Calculated properties

Crystal, Symmetry, Functional, Remark, Alloy formation enthalpy from the P4/mmm parent compounds CdSnHg2Te4 and CdSnHg2S4 [meV/atom]
CdSnHg2Te2S2, P4/mmm, PBE, doubtful: it includes the strain energy of another functional's geometry, 23.07